Relaxed structures from a DFT study of C on Ga's site at the As core of the Frank partial of vacancy type in GaAs (F-43m)

They can include metastable forms and reference structures, such as a clean host or a free molecule. Learned potentials proposed many of the starting structures, and made any amorphous part.

The defect in the dipole's cell (As308CGa307, net moment 1 μB), relaxed in r2SCAN:
616
Lattice="21.3215 -21.2769 -1.8854 20.0624 21.2769 1.9412 0 0 16.0337" pbc="T T T"
Ga 26.365 -11.082 0.021
As 26.321 -8.613 0.034
Ga 28.558 -7.627 0.002
As 33.106 -7.36 0.048
Ga 7.862 -6.665 0.043
As 28.527 -5.215 0.023
Ga 24.019 -4.555 0.041
As 7.895 -4.202 0.032
Ga 30.556 -3.868 0.038
Ga 10.259 -3.673 -0.046
Ga 3.344 -2.987 0.027
As 24.096 -2.117 0.037
Ga 29.533 -1.693 0.036
Ga 26.359 -1.23 0.022
As 3.471 -0.515 0.036
As 19.106 -18.333 0.093
Ga 21.495 -17.579 0.095
As 21.6 -15.117 0.073
Ga 23.971 -14.362 0.057
Ga 16.957 -14.095 0.078
As 24.022 -11.892 0.05
As 17.017 -11.629 0.071
Ga 19.369 -10.948 0.066
Ga 12.44 -10.409 0.078
As 19.393 -8.495 0.061
As 12.453 -7.954 0.088
Ga 21.72 -7.76 0.053
Ga 14.818 -7.382 0.06
Ga 35.311 -6.201 0.061
As 21.715 -5.311 0.051
As 14.84 -4.943 0.06
Ga 17.19 -4.325 0.061
As 35.293 -3.69 0.057
Ga 37.652 -2.825 0.059
As 17.234 -1.901 0.076
Ga 19.553 -1.167 0.06
Ga 12.624 -0.732 0.061
As 37.712 -0.334 0.05
As 12.639 1.617 0.808
Ga 27.521 -14.421 1.937
C 10.249 8.175 1.915
As 9.707 10.018 1.899
Ga 11.785 11.463 1.938
As 27.538 -11.871 2.024
Ga 29.73 -10.662 2.025
As 29.794 -8.183 2.009
Ga 25.18 -7.789 2.039
As 25.164 -5.332 2.042
Ga 27.42 -4.396 2.026
As 31.889 -4.24 2.048
As 4.489 -3.862 2.037
Ga 6.873 -3.21 2.048
As 27.72 -1.96 2.03
Ga 22.99 -1.255 2.046
As 34.065 -0.287 2.044
Ga 4.761 0.26 2.023
Ga 31.868 1.001 2.031
As 22.974 1.175 2.04
Ga 25.286 1.948 2.031
Ga 18.496 2.115 2.042
As 4.909 2.731 2.004
As 32.154 3.482 2.022
Ga 7.264 3.571 2.021
Ga 34.541 4.039 2.025
As 25.289 4.356 2.02
As 18.487 4.544 2.015
Ga 27.638 4.922 2.018
Ga 20.793 5.308 2.012
As 7.559 6.014 1.974
As 34.66 6.524 2.013
As 27.726 7.355 2.005
As 14.149 7.735 1.955
As 20.842 7.745 1.991
Ga 30.106 7.858 2.008
Ga 23.16 8.473 1.996
Ga 16.385 8.628 1.986
As 30.133 10.314 2
As 23.192 10.915 1.984
As 16.34 11.067 1.963
Ga 25.531 11.589 1.989
Ga 18.64 11.885 1.972
As 25.561 14.033 1.978
As 18.65 14.338 1.961
Ga 20.986 15.102 1.969
As 21.039 17.558 1.96
As 22.669 -18.415 2.107
Ga 17.941 -17.481 2.097
As 25.136 -15.172 2.065
As 18.075 -15.003 2.083
Ga 20.442 -14.277 2.079
As 20.508 -11.812 2.068
As 13.56 -11.335 2.072
Ga 22.856 -11.059 2.053
Ga 15.914 -10.712 2.076
As 22.864 -8.596 2.054
As 15.932 -8.257 2.074
As 8.963 -7.579 2.055
Ga 18.282 -7.619 2.067
Ga 11.312 -6.976 2.062
Ga 31.901 -6.749 2.051
As 18.296 -5.178 2.067
As 11.317 -4.49 2.063
Ga 20.615 -4.455 2.058
Ga 13.719 -4.105 2.07
Ga 34.059 -2.907 2.054
As 20.679 -2.015 2.056
As 13.682 -1.694 2.077
Ga 16.067 -1.058 2.056
As 7.121 -0.719 2.052
Ga 38.95 0.467 2.055
As 16.214 1.341 2.057
Ga 13.88 5.343 2.064
As 11.407 4.944 2.171
As 12.632 1.653 3.308
As 10.745 7.221 3.515
Ga 12.925 8.374 3.922
Ga 26.335 -11.081 4.027
As 26.317 -8.611 4.043
As 12.457 -7.939 4.043
Ga 28.546 -7.603 4.018
As 28.515 -5.198 4.032
Ga 30.552 -3.864 4.048
Ga 3.344 -2.978 4.037
Ga 29.53 -1.69 4.02
Ga 19.545 -1.157 4.045
Ga 26.362 -1.238 4.048
As 3.478 -0.501 4.016
Ga 1.15 0.393 4.001
As 30.529 0.504 4.04
Ga 35.359 0.531 4.04
As 26.388 1.144 4.045
Ga 21.838 2.02 4.04
Ga 14.986 2.174 3.968
As 8.507 2.617 4.011
As 35.619 3.06 4.034
Ga 3.737 3.633 3.988
As 28.728 4.116 4.043
As 21.888 4.454 4.024
Ga 31.119 4.48 4.039
As 15.093 4.565 4.018
Ga 24.203 5.188 4.037
Ga 17.38 5.374 4.018
As 31.216 6.937 4.019
Ga 33.583 7.481 4.022
As 24.27 7.617 4.002
As 17.462 7.803 4
Ga 26.612 8.267 3.988
Ga 19.756 8.594 4.008
As 26.649 10.7 3.988
As 12.942 10.795 3.954
As 19.765 11.041 3.983
Ga 29.023 11.239 4.001
Ga 15.177 11.826 3.97
Ga 22.088 11.793 3.988
As 22.123 14.246 3.977
As 15.17 14.295 3.955
Ga 24.474 14.949 3.986
Ga 17.486 15.153 3.964
As 17.509 17.617 3.953
Ga 19.875 18.404 3.961
As 19.963 20.877 3.95
As 19.107 -18.335 4.106
Ga 21.495 -17.58 4.11
As 21.597 -15.118 4.089
Ga 23.962 -14.357 4.07
Ga 16.96 -14.1 4.087
As 24.003 -11.89 4.062
As 17.023 -11.633 4.077
Ga 19.376 -10.95 4.076
Ga 12.447 -10.395 4.06
As 19.397 -8.496 4.071
Ga 21.727 -7.764 4.063
Ga 14.818 -7.361 4.083
As 33.083 -7.409 4.059
Ga 7.866 -6.652 4.064
Ga 35.288 -6.226 4.067
As 21.72 -5.315 4.061
As 14.834 -4.916 4.092
Ga 24.027 -4.561 4.052
Ga 17.186 -4.309 4.068
As 7.901 -4.183 4.07
As 35.284 -3.706 4.057
Ga 37.642 -2.832 4.068
As 24.098 -2.122 4.053
As 17.224 -1.883 4.051
Ga 12.646 -0.687 4.089
As 37.708 -0.339 4.057
Ga 8.23 0.12 4.142
As 19.528 1.276 4.075
Ga 10.912 3.411 4.09
Ga 10.263 -3.641 4.166
As 10.329 -1.214 4.8
Ga 28.603 1.826 4.799
Ga 9.495 7.51 5.727
As 7.356 6.165 5.896
As 13.991 7.563 5.945
As 9.601 10.007 5.908
Ga 11.714 11.385 5.946
Ga 29.708 -10.604 6.028
As 29.781 -8.139 6.032
As 4.47 -3.861 6.044
As 27.739 -1.965 6.048
Ga 4.658 0.338 6.028
Ga 31.928 0.88 6.042
As 22.924 1.165 6.043
Ga 25.208 1.907 6.037
As 4.949 2.819 5.995
As 32.153 3.418 6.031
Ga 7.376 3.615 6
Ga 34.528 4.03 6.037
As 25.323 4.338 6.026
As 18.468 4.555 6.043
Ga 13.868 5.118 6.042
Ga 27.658 5.058 6.024
Ga 20.781 5.296 6.03
As 34.661 6.516 6.029
As 27.712 7.454 6.013
As 20.864 7.737 6.006
Ga 30.11 7.878 6.016
Ga 16.254 8.543 5.981
Ga 23.176 8.478 6.008
As 30.142 10.331 6.008
As 23.2 10.918 5.994
As 16.305 11.004 5.975
Ga 25.543 11.576 5.999
Ga 18.612 11.854 5.983
As 25.57 14.028 5.993
As 18.637 14.316 5.971
Ga 20.976 15.094 5.977
As 21.037 17.554 5.967
As 22.693 -18.404 6.117
Ga 17.941 -17.478 6.107
As 25.152 -15.153 6.084
As 18.079 -15 6.096
Ga 20.448 -14.274 6.096
Ga 27.51 -14.321 6.051
As 20.513 -11.81 6.083
As 27.516 -11.81 6.056
As 13.552 -11.313 6.077
Ga 22.861 -11.057 6.077
Ga 15.914 -10.722 6.08
As 22.869 -8.595 6.069
As 15.934 -8.272 6.074
Ga 25.187 -7.794 6.06
As 8.983 -7.584 6.062
Ga 18.281 -7.619 6.074
Ga 11.365 -7.091 6.073
Ga 31.898 -6.739 6.059
As 25.168 -5.336 6.057
As 18.29 -5.178 6.071
As 11.407 -4.659 6.073
Ga 20.609 -4.458 6.063
Ga 27.426 -4.401 6.052
As 31.888 -4.23 6.056
Ga 13.727 -3.965 6.081
Ga 6.832 -3.172 6.062
Ga 34.072 -2.923 6.062
As 20.646 -2.019 6.06
As 13.817 -1.499 6.101
Ga 22.964 -1.265 6.053
Ga 16.174 -0.998 6.065
As 6.913 -0.642 6.077
As 34.125 -0.316 6.053
Ga 38.956 0.463 6.064
As 15.997 1.408 6.091
Ga 18.347 2.131 6.058
As 12.042 3.504 6.253
As 10.366 -1.183 7.33
Ga 28.602 1.828 7.272
As 10.685 6.909 7.754
Ga 12.815 8.241 7.934
As 12.891 10.702 7.945
As 7.915 -4.18 8.042
Ga 10.273 -3.616 7.974
Ga 3.354 -2.959 8.046
Ga 26.361 -1.236 8.042
Ga 8.321 0.211 7.951
Ga 1.158 0.402 8.036
As 30.525 0.506 8.04
As 26.387 1.147 8.031
As 19.534 1.274 8.034
Ga 21.841 2.019 8.045
As 8.579 2.82 8.025
As 35.62 3.058 8.042
Ga 3.773 3.649 8.003
As 28.727 4.123 8.01
As 21.891 4.453 8.035
Ga 31.119 4.481 8.018
Ga 24.204 5.187 8.013
As 31.217 6.938 8.018
Ga 33.579 7.497 8.025
As 24.272 7.616 8.017
As 17.439 7.797 7.985
Ga 26.614 8.266 8.035
Ga 19.739 8.591 7.994
As 26.65 10.698 8.014
As 19.763 11.037 7.987
Ga 29.022 11.238 8.012
Ga 15.126 11.785 7.965
Ga 22.087 11.791 7.994
As 22.12 14.245 7.984
As 15.15 14.268 7.959
Ga 24.469 14.949 7.99
Ga 17.471 15.141 7.969
As 17.505 17.611 7.96
Ga 19.877 18.406 7.969
As 19.986 20.882 7.962
As 19.113 -18.331 8.111
Ga 21.505 -17.574 8.117
As 21.617 -15.112 8.104
Ga 23.991 -14.349 8.107
Ga 16.96 -14.094 8.097
As 24.016 -11.884 8.09
As 17.023 -11.627 8.087
Ga 26.35 -11.071 8.094
Ga 19.375 -10.946 8.086
Ga 12.442 -10.404 8.092
As 26.324 -8.606 8.074
As 19.398 -8.492 8.078
As 12.455 -7.947 8.1
Ga 21.728 -7.761 8.075
Ga 28.561 -7.617 8.072
Ga 14.818 -7.369 8.067
As 33.079 -7.419 8.059
Ga 7.872 -6.65 8.058
Ga 35.281 -6.234 8.075
As 21.719 -5.312 8.068
As 28.523 -5.208 8.063
As 14.836 -4.926 8.059
Ga 24.027 -4.561 8.063
Ga 17.185 -4.306 8.073
Ga 30.555 -3.866 8.066
As 35.282 -3.711 8.071
Ga 37.64 -2.836 8.076
As 24.097 -2.122 8.054
As 17.218 -1.88 8.088
Ga 29.532 -1.692 8.057
Ga 19.54 -1.159 8.074
Ga 12.672 -0.562 8.104
As 3.493 -0.475 8.057
As 37.708 -0.341 8.069
Ga 35.359 0.53 8.065
Ga 10.694 4.396 8.083
As 15.078 4.551 8.089
Ga 17.361 5.367 8.062
Ga 14.906 2.151 8.213
As 12.546 1.774 8.9
Ga 9.471 7.592 9.756
As 14.072 7.699 9.946
As 9.556 10.051 9.925
Ga 11.703 11.369 9.939
As 4.505 -3.847 10.045
Ga 6.89 -3.182 10.043
As 7.165 -0.671 10.024
Ga 4.808 0.309 10.035
Ga 31.868 1 10.048
Ga 25.284 1.948 10.045
As 4.971 2.808 10.025
As 32.154 3.482 10.038
Ga 7.375 3.596 10.02
Ga 34.541 4.039 10.042
As 25.288 4.356 10.035
Ga 27.637 4.922 10.035
Ga 20.792 5.308 10.042
As 7.385 6.168 9.955
As 34.662 6.525 10.031
As 27.729 7.355 10.022
As 20.841 7.746 10.01
Ga 30.109 7.858 10.025
Ga 23.159 8.477 10.014
Ga 16.324 8.612 9.977
As 30.137 10.315 10.016
As 23.199 10.919 10
As 16.321 11.052 9.972
Ga 25.538 11.595 10.006
Ga 18.626 11.878 9.983
As 25.572 14.042 9.995
As 18.647 14.333 9.975
Ga 20.986 15.107 9.985
As 21.047 17.566 9.977
As 22.693 -18.406 10.123
Ga 17.941 -17.479 10.112
As 25.192 -15.161 10.117
As 18.079 -15.001 10.101
Ga 20.448 -14.275 10.104
Ga 27.575 -14.334 10.117
As 20.509 -11.811 10.093
As 27.569 -11.825 10.105
As 13.561 -11.335 10.085
Ga 22.856 -11.057 10.095
Ga 15.914 -10.709 10.087
As 22.867 -8.595 10.082
As 15.931 -8.254 10.081
As 29.808 -8.191 10.077
Ga 25.186 -7.793 10.083
As 8.967 -7.58 10.067
Ga 18.281 -7.615 10.08
Ga 11.314 -6.971 10.074
Ga 31.901 -6.759 10.071
As 25.165 -5.335 10.071
As 18.293 -5.173 10.076
As 11.323 -4.486 10.072
Ga 20.612 -4.452 10.071
Ga 27.422 -4.401 10.07
As 31.894 -4.247 10.065
Ga 13.726 -4.098 10.075
Ga 34.057 -2.911 10.069
As 20.673 -2.012 10.067
As 27.719 -1.964 10.06
As 13.684 -1.696 10.077
Ga 22.986 -1.253 10.06
Ga 16.062 -1.049 10.088
As 34.064 -0.288 10.059
Ga 38.952 0.468 10.069
As 22.972 1.176 10.05
As 16.223 1.349 10.085
Ga 18.498 2.114 10.064
As 18.49 4.544 10.061
Ga 13.958 5.305 10.109
Ga 29.816 -10.678 10.155
As 11.538 4.826 10.478
As 12.717 1.537 11.443
As 10.824 6.93 11.669
Ga 12.87 8.347 11.925
Ga 3.351 -2.973 12.04
Ga 29.533 -1.696 12.037
As 3.489 -0.494 12.005
Ga 1.161 0.4 12.011
Ga 15.024 2.163 12.023
As 8.544 2.568 12.041
As 35.619 3.06 12.049
Ga 3.773 3.639 12.026
As 21.895 4.453 12.047
As 31.217 6.936 12.035
Ga 33.582 7.482 12.036
As 24.272 7.617 12.017
As 17.424 7.806 12.004
Ga 26.614 8.268 12.004
Ga 19.73 8.593 12.013
As 26.651 10.7 12.003
As 12.904 10.778 11.956
As 19.761 11.041 11.992
Ga 29.025 11.239 12.015
Ga 15.144 11.808 11.969
Ga 22.087 11.795 12
As 15.16 14.282 11.965
As 22.128 14.251 11.99
Ga 24.48 14.958 11.998
Ga 17.478 15.147 11.976
As 17.507 17.614 11.967
Ga 19.874 18.407 11.975
As 19.966 20.883 11.965
As 19.109 -18.332 12.118
Ga 21.499 -17.581 12.124
As 21.612 -15.119 12.108
Ga 23.986 -14.362 12.116
Ga 16.955 -14.098 12.1
As 24.015 -11.894 12.098
As 17.016 -11.631 12.092
Ga 26.355 -11.098 12.109
Ga 19.368 -10.948 12.093
Ga 12.446 -10.399 12.073
As 26.33 -8.623 12.086
As 19.391 -8.494 12.085
As 12.456 -7.945 12.054
Ga 21.72 -7.76 12.081
Ga 28.569 -7.628 12.083
Ga 14.819 -7.371 12.094
As 33.098 -7.411 12.068
Ga 7.862 -6.661 12.07
Ga 35.292 -6.223 12.08
As 21.714 -5.311 12.076
As 28.525 -5.216 12.075
As 14.838 -4.93 12.096
Ga 24.02 -4.555 12.07
Ga 17.187 -4.317 12.084
As 7.896 -4.194 12.067
Ga 30.556 -3.871 12.068
As 35.288 -3.704 12.07
Ga 37.645 -2.829 12.082
As 24.093 -2.118 12.068
As 17.229 -1.892 12.069
Ga 19.548 -1.161 12.064
Ga 26.357 -1.234 12.065
Ga 12.663 -0.779 12.131
As 37.709 -0.336 12.071
Ga 8.231 0.076 12.15
As 30.53 0.501 12.057
Ga 35.358 0.531 12.055
As 26.386 1.148 12.06
As 19.543 1.271 12.09
Ga 21.848 2.019 12.057
As 28.729 4.115 12.058
Ga 31.119 4.48 12.054
As 15.077 4.557 12.114
Ga 24.208 5.188 12.055
Ga 17.37 5.373 12.066
Ga 10.261 -3.674 12.179
Ga 10.991 3.159 12.192
As 10.327 -1.257 12.822
Ga 28.604 1.824 12.815
Ga 29.849 -10.783 13.933
As 9.814 9.74 13.897
Ga 4.636 0.293 14.045
As 4.945 2.759 14.03
As 32.152 3.418 14.047
Ga 7.374 3.483 14.046
As 25.329 4.339 14.043
Ga 27.663 5.057 14.04
As 7.426 5.988 14.004
As 34.658 6.517 14.043
Ga 9.873 6.556 14.047
As 27.712 7.453 14.028
As 13.988 7.664 13.976
As 20.854 7.738 14.011
Ga 30.11 7.878 14.032
Ga 23.169 8.476 14.018
Ga 16.264 8.584 14.001
As 30.141 10.329 14.024
As 23.195 10.916 14.007
As 16.31 11.036 13.98
Ga 11.668 11.379 13.956
Ga 25.539 11.571 14.013
Ga 18.618 11.867 13.991
As 25.565 14.022 14.005
As 18.642 14.326 13.982
Ga 20.981 15.099 13.989
As 21.044 17.559 13.978
As 22.682 -18.416 14.129
Ga 17.939 -17.48 14.12
As 25.191 -15.181 14.106
As 18.072 -15 14.107
Ga 20.439 -14.276 14.104
As 27.595 -11.903 14.08
As 20.504 -11.811 14.097
As 13.548 -11.315 14.094
Ga 22.85 -11.056 14.093
Ga 15.909 -10.724 14.097
As 22.861 -8.593 14.084
As 15.93 -8.275 14.092
As 29.832 -8.263 14.064
Ga 25.177 -7.784 14.073
As 8.976 -7.59 14.076
Ga 18.277 -7.624 14.09
Ga 11.362 -7.115 14.087
Ga 31.9 -6.764 14.063
As 25.163 -5.328 14.072
As 18.289 -5.185 14.087
As 11.407 -4.69 14.086
Ga 20.606 -4.46 14.08
Ga 27.42 -4.389 14.066
As 31.894 -4.246 14.071
Ga 13.738 -4.025 14.101
As 4.455 -3.882 14.053
Ga 6.818 -3.22 14.065
Ga 34.074 -2.927 14.075
As 20.65 -2.023 14.077
As 27.737 -1.956 14.063
As 13.837 -1.574 14.123
Ga 22.965 -1.263 14.069
Ga 16.187 -1.029 14.094
As 6.884 -0.709 14.062
As 34.126 -0.318 14.068
Ga 38.96 0.466 14.075
Ga 31.929 0.879 14.057
As 22.929 1.165 14.061
As 16.044 1.38 14.111
Ga 25.211 1.91 14.054
Ga 18.384 2.125 14.079
Ga 34.527 4.029 14.052
As 18.477 4.551 14.07
Ga 13.819 5.25 14.088
Ga 20.789 5.298 14.051
Ga 27.613 -14.452 14.199
As 11.441 4.482 14.221
As 10.315 -1.252 15.346
Ga 28.604 1.828 15.289
Ga 8.217 0.074 15.988
As 26.388 1.151 16.049
Ga 3.759 3.623 16.028
As 28.729 4.122 16.028
Ga 31.12 4.481 16.035
Ga 24.212 5.187 16.03
As 31.215 6.938 16.035
Ga 33.577 7.496 16.041
As 24.268 7.616 16.029
As 17.442 7.806 15.997
Ga 26.61 8.263 16.049
Ga 12.922 8.413 16.012
Ga 19.743 8.588 16.006
As 26.644 10.695 16.029
As 12.946 10.829 15.958
As 19.757 11.036 16
Ga 29.016 11.233 16.027
Ga 15.178 11.841 15.985
Ga 22.081 11.785 16.008
As 22.112 14.237 15.998
As 15.176 14.31 15.975
Ga 24.459 14.933 16.002
Ga 17.492 15.162 15.984
As 17.516 17.627 15.975
Ga 19.886 18.412 15.981
As 19.991 20.886 15.97
Ga 1.15 0.392 16.051
As 30.527 0.505 16.055
Ga 35.36 0.529 16.08
As 19.548 1.266 16.059
Ga 21.852 2.017 16.067
As 8.49 2.566 16.099
As 35.618 3.057 16.056
As 21.901 4.451 16.05
As 15.021 4.576 16.089
Ga 17.336 5.376 16.061
Ga 14.983 2.182 16.188
Ga 10.879 3.356 16.309
As 10.836 7.151 16.415
